r²SCAN+SOC + Boltzmann transport with a constant mean free path run on HfReSi (space group P-62m), at the r2SCAN equilibrium geometry (remark: the same calculation in r2SCAN missed its lab check; so anisotropic that a polycrystal's value can lie far from the mean) finished: ordinary weak-field Hall coefficient at 295 K (negative if electron-like) (field along a) = 13.5 ×10⁻¹⁰ m³/C, ordinary weak-field Hall coefficient at 295 K (negative if electron-like) (field along c) = 14.4 ×10⁻¹⁰ m³/C, ordinary weak-field Hall coefficient at 295 K (negative if electron-like) (averaged over directions) = 13.8 ×10⁻¹⁰ m³/C
r²SCAN + Boltzmann transport with a constant relaxation time run on Lu₂PbPd₂ (space group P4/mbm), at the r2SCAN equilibrium geometry (remark: this method missed its lab check on Hall coefficients for a constant mean free path) finished: ordinary weak-field Hall coefficient at 295 K (negative if electron-like) (field along a) = 1.58 ×10⁻¹⁰ m³/C, ordinary weak-field Hall coefficient at 295 K (negative if electron-like) (field along c) = -0.189 ×10⁻¹⁰ m³/C, ordinary weak-field Hall coefficient at 295 K (negative if electron-like) (averaged over directions) = 0.990 ×10⁻¹⁰ m³/C
PBEsol + Boltzmann transport with a constant mean free path run on body-centered tetragonal indium metal, at the r2SCAN equilibrium geometry (remark: the same calculation in r2SCAN missed its lab check; the mean Hall coefficient's sign depends on the scattering that is assumed) finished: ordinary weak-field Hall coefficient at 295 K (negative if electron-like) (field along a) = -0.257 ×10⁻¹⁰ m³/C, ordinary weak-field Hall coefficient at 295 K (negative if electron-like) (field along c) = 1.10 ×10⁻¹⁰ m³/C, ordinary weak-field Hall coefficient at 295 K (negative if electron-like) (averaged over directions) = 0.195 ×10⁻¹⁰ m³/C
LAK + Boltzmann transport with a constant relaxation time run on Li₄Sb₄Sr₃ (space group Immm), r2SCAN-relaxed structure, a < b < c (remark: the same calculation in r2SCAN missed its lab check on Hall coefficients for a constant mean free path; without dispersion, so weakly bound layers or chains may lie too far apart; its Fermi surface is small, so slight doping could change this greatly; a component's sign depends on the scattering that is assumed; so anisotropic that a polycrystal's value can lie far from the mean) finished: ordinary weak-field Hall coefficient at 295 K (negative if electron-like) (field along a) = 145 ×10⁻¹⁰ m³/C, ordinary weak-field Hall coefficient at 295 K (negative if electron-like) (field along b) = 320 ×10⁻¹⁰ m³/C, ordinary weak-field Hall coefficient at 295 K (negative if electron-like) (field along c) = 90.6 ×10⁻¹⁰ m³/C, ordinary weak-field Hall coefficient at 295 K (negative if electron-like) (averaged over directions) = 185 ×10⁻¹⁰ m³/C
PBEsol + Boltzmann transport with a constant mean free path run on B₂GaIr₅Mg₂ (space group P4/mbm), at the r2SCAN equilibrium geometry (remark: the same calculation in r2SCAN missed its lab check) finished: ordinary weak-field Hall coefficient at 295 K (negative if electron-like) (field along a) = 4.01 ×10⁻¹⁰ m³/C, ordinary weak-field Hall coefficient at 295 K (negative if electron-like) (field along c) = 1.09 ×10⁻¹⁰ m³/C, ordinary weak-field Hall coefficient at 295 K (negative if electron-like) (averaged over directions) = 3.04 ×10⁻¹⁰ m³/C
r²SCAN+SOC + Boltzmann transport with a constant relaxation time run on GeHfNi (space group Pnma), after r2SCAN structural relaxation, unit cell with b < a < c (remark: the same calculation in r2SCAN missed its lab check on Hall coefficients for a constant mean free path; so anisotropic that a polycrystal's value can lie far from the mean) finished: ordinary weak-field Hall coefficient at 295 K (negative if electron-like) (field along a) = -141 ×10⁻¹⁰ m³/C, ordinary weak-field Hall coefficient at 295 K (negative if electron-like) (field along b) = 34.9 ×10⁻¹⁰ m³/C, ordinary weak-field Hall coefficient at 295 K (negative if electron-like) (field along c) = 118 ×10⁻¹⁰ m³/C, ordinary weak-field Hall coefficient at 295 K (negative if electron-like) (averaged over directions) = 4.16 ×10⁻¹⁰ m³/C
r²SCAN + Boltzmann transport with a constant relaxation time run on aluminium, at the r2SCAN equilibrium geometry (remark: this method missed its lab check on Hall coefficients for a constant mean free path) finished: ordinary weak-field Hall coefficient at 295 K (negative if electron-like) = 0.010 ×10⁻¹⁰ m³/C
PBEsol + Boltzmann transport with a constant mean free path run on Ni₄ZnZr (space group F-43m), at the r2SCAN equilibrium geometry (remark: the same calculation in r2SCAN missed its lab check) finished: ordinary weak-field Hall coefficient at 295 K (negative if electron-like) = 3.13 ×10⁻¹⁰ m³/C
r²SCAN + Boltzmann transport with a constant mean free path run on C54 TiSi2 (space group Fddd), r2SCAN structure, axes a < b < c (remark: this method missed its lab check; the mean Hall coefficient's sign depends on the scattering that is assumed) finished: ordinary weak-field Hall coefficient at 295 K (negative if electron-like) (field along a) = 1.99 ×10⁻¹⁰ m³/C, ordinary weak-field Hall coefficient at 295 K (negative if electron-like) (field along b) = 1.60 ×10⁻¹⁰ m³/C, ordinary weak-field Hall coefficient at 295 K (negative if electron-like) (field along c) = 2.17 ×10⁻¹⁰ m³/C, ordinary weak-field Hall coefficient at 295 K (negative if electron-like) (averaged over directions) = 1.92 ×10⁻¹⁰ m³/C
PBEsol + Boltzmann transport with electron-phonon scattering run on ScNi2In (space group Fm-3m) (remark: the same calculation in r2SCAN missed its lab check on Hall coefficients for a constant mean free path) finished: ordinary weak-field Hall coefficient at 295 K (negative if electron-like) = 0.736 ×10⁻¹⁰ m³/C, phonon-limited Hall mobility at 295 K = 5.3 cm²/(V s)
r²SCAN + Boltzmann transport with a constant relaxation time run on Ge₂Ir₃La (space group P6/mmm), at the r2SCAN equilibrium geometry (remark: this method missed its lab check on Hall coefficients for a constant mean free path; so anisotropic that a polycrystal's value can lie far from the mean) finished: ordinary weak-field Hall coefficient at 295 K (negative if electron-like) (field along a) = 1.33 ×10⁻¹⁰ m³/C, ordinary weak-field Hall coefficient at 295 K (negative if electron-like) (field along c) = -11.6 ×10⁻¹⁰ m³/C, ordinary weak-field Hall coefficient at 295 K (negative if electron-like) (averaged over directions) = -2.98 ×10⁻¹⁰ m³/C
r²SCAN + Boltzmann transport with a constant relaxation time run on Ni3Bi2Se2 (space group C2/m), r2SCAN structure, axes c < b < a (remark: this method missed its lab check on Hall coefficients for a constant mean free path) finished: ordinary weak-field Hall coefficient at 295 K (negative if electron-like) (averaged over directions) = 3.62 ×10⁻¹⁰ m³/C
r²SCAN+SOC + Boltzmann transport with a constant relaxation time run on ZrBeSi (space group P63/mmc), r2SCAN structure (remark: the same calculation in r2SCAN missed its lab check on Hall coefficients for a constant mean free path) finished: ordinary weak-field Hall coefficient at 295 K (negative if electron-like) (field along a) = -7.64 ×10⁻¹⁰ m³/C, ordinary weak-field Hall coefficient at 295 K (negative if electron-like) (field along c) = -38.7 ×10⁻¹⁰ m³/C, ordinary weak-field Hall coefficient at 295 K (negative if electron-like) (averaged over directions) = -18.0 ×10⁻¹⁰ m³/C
HSE06 + Boltzmann transport with a constant mean free path run on GeHf₂ (space group I4/mcm), at the r2SCAN equilibrium geometry (remark: the same calculation in r2SCAN missed its lab check; so anisotropic that a polycrystal's value can lie far from the mean) finished: ordinary weak-field Hall coefficient at 295 K (negative if electron-like) (field along a) = 0.846 ×10⁻¹⁰ m³/C, ordinary weak-field Hall coefficient at 295 K (negative if electron-like) (field along c) = 14.2 ×10⁻¹⁰ m³/C, ordinary weak-field Hall coefficient at 295 K (negative if electron-like) (averaged over directions) = 5.29 ×10⁻¹⁰ m³/C
HSE06 + Boltzmann transport with a constant relaxation time run on LaPdGa6 (space group P4/mmm), r2SCAN structure (remark: the same calculation in r2SCAN missed its lab check on Hall coefficients for a constant mean free path; so anisotropic that a polycrystal's value can lie far from the mean) finished: ordinary weak-field Hall coefficient at 295 K (negative if electron-like) (field along a) = 3.77 ×10⁻¹⁰ m³/C, ordinary weak-field Hall coefficient at 295 K (negative if electron-like) (field along c) = 2.30 ×10⁻¹⁰ m³/C, ordinary weak-field Hall coefficient at 295 K (negative if electron-like) (averaged over directions) = 3.28 ×10⁻¹⁰ m³/C
LAK + Boltzmann transport with a constant relaxation time run on ZrSiTe (space group P4/nmm), r2SCAN structure (remark: the same calculation in r2SCAN missed its lab check on Hall coefficients for a constant mean free path; without dispersion, so weakly bound layers or chains may lie too far apart; so anisotropic that a polycrystal's value can lie far from the mean) finished: ordinary weak-field Hall coefficient at 295 K (negative if electron-like) (field along a) = -5.53 ×10⁻¹⁰ m³/C, ordinary weak-field Hall coefficient at 295 K (negative if electron-like) (field along c) = 0.936 ×10⁻¹⁰ m³/C, ordinary weak-field Hall coefficient at 295 K (negative if electron-like) (averaged over directions) = -3.38 ×10⁻¹⁰ m³/C
r²SCAN + Boltzmann transport with a constant relaxation time run on Rh₂Si₃Y₃ (space group Cmcm), r2SCAN-relaxed structure, a < b < c (remark: this method missed its lab check on Hall coefficients for a constant mean free path; the mean Hall coefficient's sign depends on the scattering that is assumed) finished: ordinary weak-field Hall coefficient at 295 K (negative if electron-like) (field along a) = 1.50 ×10⁻¹⁰ m³/C, ordinary weak-field Hall coefficient at 295 K (negative if electron-like) (field along b) = 0.882 ×10⁻¹⁰ m³/C, ordinary weak-field Hall coefficient at 295 K (negative if electron-like) (field along c) = 3.72 ×10⁻¹⁰ m³/C, ordinary weak-field Hall coefficient at 295 K (negative if electron-like) (averaged over directions) = 2.03 ×10⁻¹⁰ m³/C
LAK + Boltzmann transport with a constant relaxation time run on Nb7As4 (space group C2/m), r2SCAN structure, axes b < c < a (remark: the same calculation in r2SCAN missed its lab check on Hall coefficients for a constant mean free path; a component's sign depends on the scattering that is assumed) finished: ordinary weak-field Hall coefficient at 295 K (negative if electron-like) (averaged over directions) = -3.03 ×10⁻¹⁰ m³/C
LAK + Boltzmann transport with a constant mean free path run on CLu₅Si₃ (space group P6₃/mcm), at the r2SCAN equilibrium geometry (remark: the same calculation in r2SCAN missed its lab check; a component's sign depends on the scattering that is assumed; so anisotropic that a polycrystal's value can lie far from the mean) finished: ordinary weak-field Hall coefficient at 295 K (negative if electron-like) (field along a) = 13.2 ×10⁻¹⁰ m³/C, ordinary weak-field Hall coefficient at 295 K (negative if electron-like) (field along c) = -5.72 ×10⁻¹⁰ m³/C, ordinary weak-field Hall coefficient at 295 K (negative if electron-like) (averaged over directions) = 6.86 ×10⁻¹⁰ m³/C
r²SCAN + Boltzmann transport with a constant mean free path run on zirconium tritelluride (space group P2₁/m), after r2SCAN structural relaxation, unit cell with b < a < c (remark: this method missed its lab check; without dispersion, so weakly bound layers or chains may lie too far apart; a component's sign depends on the scattering that is assumed; so anisotropic that a polycrystal's value can lie far from the mean; numerically unsure, as it hardly conducts in one direction) finished: ordinary weak-field Hall coefficient at 295 K (negative if electron-like) (averaged over directions) = -23.1 ×10⁻¹⁰ m³/C
PBEsol + Boltzmann transport with a constant relaxation time run on Li2AgPb (space group F-43m), r2SCAN structure (remark: the same calculation in r2SCAN missed its lab check on Hall coefficients for a constant mean free path) finished: ordinary weak-field Hall coefficient at 295 K (negative if electron-like) = 2.50 ×10⁻¹⁰ m³/C
LAK + Boltzmann transport with a constant relaxation time run on Ga₃LaPd₂ (space group P6/mmm), at the r2SCAN equilibrium geometry (remark: the same calculation in r2SCAN missed its lab check on Hall coefficients for a constant mean free path) finished: ordinary weak-field Hall coefficient at 295 K (negative if electron-like) (field along a) = 1.20 ×10⁻¹⁰ m³/C, ordinary weak-field Hall coefficient at 295 K (negative if electron-like) (field along c) = 1.05 ×10⁻¹⁰ m³/C, ordinary weak-field Hall coefficient at 295 K (negative if electron-like) (averaged over directions) = 1.15 ×10⁻¹⁰ m³/C
PBEsol + Boltzmann transport with a constant mean free path run on Heusler GaNi₂V, at the r2SCAN equilibrium geometry (remark: the same calculation in r2SCAN missed its lab check; the lattice has imaginary phonons at 295 K in one or more functionals) finished: ordinary weak-field Hall coefficient at 295 K (negative if electron-like) = 1.80 ×10⁻¹⁰ m³/C
r²SCAN+SOC + Boltzmann transport with a constant mean free path run on RhSb (space group Pnma), r2SCAN structure, axes b < a < c (remark: the same calculation in r2SCAN missed its lab check; the mean Hall coefficient's sign depends on the scattering that is assumed) finished: ordinary weak-field Hall coefficient at 295 K (negative if electron-like) (field along a) = 1.63 ×10⁻¹⁰ m³/C, ordinary weak-field Hall coefficient at 295 K (negative if electron-like) (field along b) = -4.48 ×10⁻¹⁰ m³/C, ordinary weak-field Hall coefficient at 295 K (negative if electron-like) (field along c) = 0.820 ×10⁻¹⁰ m³/C, ordinary weak-field Hall coefficient at 295 K (negative if electron-like) (averaged over directions) = -0.674 ×10⁻¹⁰ m³/C
HSE06 + Boltzmann transport with a constant mean free path run on Pd₂Si₂Sr (space group I4/mmm), at the r2SCAN equilibrium geometry (remark: the same calculation in r2SCAN missed its lab check; a component's sign depends on the scattering that is assumed) finished: ordinary weak-field Hall coefficient at 295 K (negative if electron-like) (field along a) = 0.185 ×10⁻¹⁰ m³/C, ordinary weak-field Hall coefficient at 295 K (negative if electron-like) (field along c) = 0.745 ×10⁻¹⁰ m³/C, ordinary weak-field Hall coefficient at 295 K (negative if electron-like) (averaged over directions) = 0.372 ×10⁻¹⁰ m³/C
LAK + Boltzmann transport with a constant relaxation time run on sudburyite (PdSb) (space group P63/mmc), r2SCAN structure (remark: the same calculation in r2SCAN missed its lab check on Hall coefficients for a constant mean free path) finished: ordinary weak-field Hall coefficient at 295 K (negative if electron-like) (field along a) = 0.423 ×10⁻¹⁰ m³/C, ordinary weak-field Hall coefficient at 295 K (negative if electron-like) (field along c) = -1.14 ×10⁻¹⁰ m³/C, ordinary weak-field Hall coefficient at 295 K (negative if electron-like) (averaged over directions) = -0.100 ×10⁻¹⁰ m³/C
HSE06 + Boltzmann transport with a constant relaxation time run on As₇Lu₂Ni₁₂ (space group P-6), at the r2SCAN equilibrium geometry (remark: the same calculation in r2SCAN missed its lab check on Hall coefficients for a constant mean free path; so anisotropic that a polycrystal's value can lie far from the mean) finished: ordinary weak-field Hall coefficient at 295 K (negative if electron-like) (field along a) = 2.97 ×10⁻¹⁰ m³/C, ordinary weak-field Hall coefficient at 295 K (negative if electron-like) (field along c) = 0.384 ×10⁻¹⁰ m³/C, ordinary weak-field Hall coefficient at 295 K (negative if electron-like) (averaged over directions) = 2.11 ×10⁻¹⁰ m³/C
PBEsol + Boltzmann transport with a constant mean free path run on C49 zirconium disilicide, at the r2SCAN equilibrium geometry, lattice constants ordered c < a < b (remark: the same calculation in r2SCAN missed its lab check; a component's sign depends on the scattering that is assumed; so anisotropic that a polycrystal's value can lie far from the mean) finished: ordinary weak-field Hall coefficient at 295 K (negative if electron-like) (field along a) = -17.5 ×10⁻¹⁰ m³/C, ordinary weak-field Hall coefficient at 295 K (negative if electron-like) (field along b) = -5.41 ×10⁻¹⁰ m³/C, ordinary weak-field Hall coefficient at 295 K (negative if electron-like) (field along c) = -18.7 ×10⁻¹⁰ m³/C, ordinary weak-field Hall coefficient at 295 K (negative if electron-like) (averaged over directions) = -13.9 ×10⁻¹⁰ m³/C
r²SCAN+SOC + Boltzmann transport with a constant mean free path run on Ba₃Ge₅ (space group Cmcm), after r2SCAN structural relaxation, unit cell with b < a < c (remark: the same calculation in r2SCAN missed its lab check; a component's sign depends on the scattering that is assumed) finished: ordinary weak-field Hall coefficient at 295 K (negative if electron-like) (field along a) = 4.62 ×10⁻¹⁰ m³/C, ordinary weak-field Hall coefficient at 295 K (negative if electron-like) (field along b) = 5.29 ×10⁻¹⁰ m³/C, ordinary weak-field Hall coefficient at 295 K (negative if electron-like) (field along c) = -2.36 ×10⁻¹⁰ m³/C, ordinary weak-field Hall coefficient at 295 K (negative if electron-like) (averaged over directions) = 2.51 ×10⁻¹⁰ m³/C
LAK + Boltzmann transport with a constant relaxation time run on BiNb₃ (space group Pm-3n), at the r2SCAN equilibrium geometry (remark: the same calculation in r2SCAN missed its lab check on Hall coefficients for a constant mean free path; the mean Hall coefficient's sign depends on the scattering that is assumed) finished: ordinary weak-field Hall coefficient at 295 K (negative if electron-like) = -5.89 ×10⁻¹⁰ m³/C
LAK + Boltzmann transport with a constant relaxation time run on IrSn4 (space group Ccce), r2SCAN structure, axes c < a < b (remark: the same calculation in r2SCAN missed its lab check on Hall coefficients for a constant mean free path) finished: ordinary weak-field Hall coefficient at 295 K (negative if electron-like) (field along a) = 3.71 ×10⁻¹⁰ m³/C, ordinary weak-field Hall coefficient at 295 K (negative if electron-like) (field along b) = 5.80 ×10⁻¹⁰ m³/C, ordinary weak-field Hall coefficient at 295 K (negative if electron-like) (field along c) = 6.00 ×10⁻¹⁰ m³/C, ordinary weak-field Hall coefficient at 295 K (negative if electron-like) (averaged over directions) = 5.17 ×10⁻¹⁰ m³/C
r²SCAN+SOC + Boltzmann transport with a constant relaxation time run on La3TlC (space group Pm-3m), r2SCAN structure (remark: the same calculation in r2SCAN missed its lab check on Hall coefficients for a constant mean free path) finished: ordinary weak-field Hall coefficient at 295 K (negative if electron-like) = 6.08 ×10⁻¹⁰ m³/C